{"compound": "Hf4Sb3", "space_group": "I-43d", "method": "r2SCAN", "closest Hf–Sb contact distance [Å]": 2.93}
{"compound": "rhombohedral Sc₂Zr₄Ti", "space_group": "R3m", "method": "r2SCAN", "Sc 3d electron count per atom (filled states)": 1.8, "occupied Sc 3d band center relative to the Fermi level [eV]": -0.97, "Zr 4d electron count per atom (filled states)": 3.1, "occupied Zr 4d band center relative to the Fermi level [eV]": -1.35, "Ti 3d electron count per atom (filled states)": 2.8, "occupied Ti 3d band center relative to the Fermi level [eV]": -1.25}